Sr4Bi2O (strontium bismuth oxide) in I4mm
functional: HSE06 with spin–orbit coupling
ratio of electrical conductivity to relaxation time at 600 K without doping: 0.00054 ×10¹⁸ per Ω m s
ratio of electrical conductivity to relaxation time at 900 K without doping: 0.018 ×10¹⁸ per Ω m s